[r2SCAN+D3(BJ)] Al₃InO₄Cl₄ (Fmm2, orthorhombic): maximum zone-centre vibrational frequency of the computational cell = 805.3 cm^-1, mixing energy relative to InOCl and AlOCl in the Pmmn structure = 40.24 meV per atom
[PBEsol] PdIn₂ (Fm3̄m, cubic): maximum zone-centre vibrational frequency of the computational cell = 172.5 cm^-1, Poisson's ratio νH in the Hill approximation = 0.366, polycrystalline P-wave velocity = 3.833 km s⁻¹, polycrystalline shear wave velocity = 1.760 km s⁻¹, Debye temperature from elastic constants = 212.6 K
[HSE06] KRb₃Sr₄Bi₄ (I4mm, tetragonal): maximum zone-centre vibrational frequency of the computational cell = 144.4 cm^-1, mixing energy relative to RbSrBi and KSrBi in the P4/nmm structure = 0.750 meV per atom
[r²SCAN] Zr₂Pt₂PbSn (R3m, rhombohedral): maximum zone-centre vibrational frequency of the computational cell = 216.4 cm^-1
[r²SCAN] potassium metaaluminate (KAlO₂) (I4̄2d, tetragonal): maximum zone-centre vibrational frequency of the computational cell = 862.7 cm^-1
[PET-OMAD-S (machine-learned potential)] GaAl₂PAs₂ (Imm2, orthorhombic): maximum zone-centre vibrational frequency of the computational cell = 417.6 cm^-1
[PET-MAD-S 1.6 (machine-learned potential)] Al₃GaN₂AsSb (Pmm2, orthorhombic): maximum zone-centre vibrational frequency of the computational cell = 762.6 cm^-1
[PET-MAD-S 1.6 (machine-learned potential)] Rb₂ZrClI₃Br₂ (Cm, monoclinic): maximum zone-centre vibrational frequency of the computational cell = 299.4 cm^-1